Computed values

crystal, case, functional, remark, result
"vacancy-compensated Mn-doped Pca2₁ Hf₀.₅Zr₀.₅O₂, Mn on 6.25% of cation sites and vacancies on 3.12% of O sites", "stress-free, one Hf₁₅Zr₁₅Mn₂O₆₂ SQS, monodomain, 1 = long axis, 3 = polarization direction with fluorite as the nonpolar reference", r2SCAN+rVV10, not checked against measurements, elastic stiffness coefficient c44 (Voigt notation) 80 GPa; elastic stiffness coefficient c55 (Voigt notation) 78 GPa; elastic stiffness coefficient c66 (Voigt notation) 111 GPa
amorphous Al2O3 on amorphous In3GaZn2O8, Al atom (bonded to 4 O at 1.74 to 1.82 Å; 4.8 Å from the defect's centre; 0.3 Å into the amorphous In3GaZn2O8 from the interface) at an O vacancy with added NH (charge +3; spin moment 1 μB; 1.0 Å into the amorphous In3GaZn2O8 from the interface) in a stack, HSE06 ΔSCF, atoms' shifts narrowly missed their lab check; one small model of the interface; the mean of any spin-split line; includes a wider rearrangement of the stack; atoms move off their sites; the frozen core made Al's shifts 12% off in test molecules; includes this model's interface dipole, Al 2p binding energy shift relative to the average inside the defect-free amorphous Al₂O₃ 0.20 eV